Calculated properties

With revTPSS, we obtain for trigonal GaSrAs [P3m1, #156] a mean atomic volume of 25.8 A^3/atom.
With DFT-PBEsol, we obtain for rhombohedral IrNaF₆ [R3̄, #148] (remark: doubtful: two programs disagree under PBEsol) a mean atomic volume of 16.3 A^3/atom.
Calculations on rhombohedral AlAsTe₂ [R3m, #160] with DFT-PBEsol yield a D(E) averaged from about 0.2 eV below to about 0.2 eV above EF of 0.343 states/eV per atom, a ⟨vF⟩ of 6.909 10⁵ m/s, a Voigt–Reuss–Hill shear modulus of 21.27 GPa, a VRH-averaged elastic modulus E of 54.38 GPa, a c11 of 68.32 GPa and a c12 of 23.13 GPa.
With MACE-MPA-0 (machine-learned potential), we obtain for BaRh2Sn [R-3m] a mean atomic volume of 26.1 A^3/atom.
Calculations on magnesia with DD-r2SCANH yield a computed bandgap energy of 8.50 eV. As measured, it has a band gap of 7.7 eV (approximate).
With SOGGA, we obtain for SrMgSb [I4/mmm] (at 8 GPa) a mean atomic volume of 24.8 A^3/atom.
Calculations on half-Heusler TiCoAs [F-43m] with optB88-vdW yield a lowest optical-branch frequency at the BZ center (negative for an imaginary mode) of 248.0 cm^-1.
Calculations on tetragonal AuMoZrHf [P4mm, #99] with TPSS yield a computed bandgap energy of 0.00 eV.
With DFT-PBEsol, we obtain for rhombohedral IGZO [R3m, #160] (-1.5% uniaxial strain parallel to [11̄00]) (remark: doubtful) an average high-frequency dielectric constant of 4.614 and a mean long-wavelength refractive index of 2.148. In the lab, unstrained InGaZnO4 (phase not stated) shows an electronic permittivity of 3.6.
Calculations on magnesium aluminum oxide spinel [Fd3̄m, #227] (-2.4% equibiaxial strain in (111), other strain components zero) with HSE06+BSE yield a real part of the complex refractive index at 589 nm with excitonic effects of 1.761. When unstrained MgAl2O4 (spinel, Fd-3m) is measured, the refractive index is 1.71 (at 589 nm, natural gem).
Calculations on Hf2PtSe3Te3 [Cm] with r2SCAN+D3(BJ) yield a computed bandgap energy of 0.42 eV.
With M06-SX, we obtain for RbK3Zn2As2H2 [Pm] (-2.4% uniaxial strain along [001]) a computed smallest direct gap of 2.537 eV.
With PET-MAD-S 1.6 (machine-learned potential), we obtain for tetragonal Ga₃AuBa [I4mm, #107] a Voigt–Reuss–Hill shear modulus of 30.90 GPa, a VRH-averaged elastic modulus E of 79.05 GPa, a c11 of 102.2 GPa, a c12 of 26.11 GPa, a c13 of 47.55 GPa and a c33 of 91.26 GPa.
With SCAN, we obtain for Zr3C2 [C2/m] a computed bandgap energy of 0.00 eV.
With rVV10, we obtain for trigonal H₂Mg₂O₃ [P3̄m1, #164] (remark: without LO-TO splitting) a highest Γ-point phonon frequency of 3711 cm^-1.
With CHGNet 0.3.0 (machine-learned potential), we obtain for rhombohedral FeSrF₆ [R3̄, #148] (remark: without LO-TO splitting) a highest Γ-point phonon frequency of 458 cm^-1.
Calculations on orthorhombic AuCs₂As [Cmcm, #63] (6 GPa) with DFT-PBEsol yield a computed bandgap energy of 0.36 eV.
Calculations on orthorhombic Mo₂WVSi₈ [Pmmm, #47] with r2SCAN+SOC yield a computed bandgap energy of 0.00 eV.
With PET-OMAD-S (machine-learned potential), we obtain for hexagonal Ga₂CuAuO₄ [P6̄m2, #187] (4 GPa) (remark: without LO-TO splitting) a highest Γ-point phonon frequency of 741 cm^-1.
Calculations on rhombohedral Ta₂Sr₃O₈ [R3̄m, #166] with r2SCAN+D3(BJ)-ATM yield an effective mass of electrons of 0.44 mₑ.
With B3PW91, we obtain for BaSn2S3 [P-3m1] a computed smallest direct gap of 1.492 eV.
With r2SCAN+SOC, we obtain for trigonal Cu₂CaBaSi₂ [P3̄m1, #164] a D(E) averaged from about 0.2 eV below to about 0.2 eV above EF of 0.648 states/eV per atom.
With DFT-r2SCAN, we obtain for rhombohedral Zn₂BeMgSe₄ [R3m, #160] (remark: without LO-TO splitting) a highest Γ-point phonon frequency of 528 cm^-1.
Calculations on monoclinic PbCO₂Cl [C2/m, #12] with SevenNet-0 (machine-learned potential) yield an E_form of -1.27 eV/atom.
With DFT-r2SCAN, we obtain for CoNi7 [Fm-3m] a spin polarisation near the Fermi level of -75.61 % and a largest local spin magnetic moment μ_spin of 1.965 μ_B.
With PET-OMat-S (machine-learned potential), we obtain for monoclinic Sn₄Cu₂Ni [C2/m, #12] (uniaxially strained by +2% along [001], zero transverse strain) (remark: without LO-TO splitting) a highest Γ-point phonon frequency of 207 cm^-1.
Calculations on cubic PdMgTe [F4̄3m, #216] with DFT-PBEsol (remark: without LO-TO splitting) yield a highest Γ-point phonon frequency of 202 cm^-1.
Calculations on trigonal Zn₂AuErY₂ [P3̄m1, #164] with HSE12 (remark: doubtful) yield a mean atomic volume of 22.9 A^3/atom.
With DFT-PBEsol, we obtain for Ga2Al3P5 [R3m] (at 2 GPa) a static relative permittivity of 11.2.
With BEEF-vdW, we obtain for L12 Ni₃Pt [Pm3̄m, #221] a total magnetic moment per atom of 0.62 μB/atom. Experiment gives it a saturation moment per atom of 0.38 μB (Cu3Au type (L1_2), ordered, annealed, ordered; extrapolated to 0 K).
Calculations on rhombohedral Bi₂InTlS₄ [R3̄m, #166] ((2,2) superlattice) with r2SCANh yield a computed bandgap energy of 0.58 eV.
With DFT-r2SCAN, we obtain for tetragonal In₂Pd₃W [P4/mmm, #123] a mean atomic volume of 16.6 A^3/atom.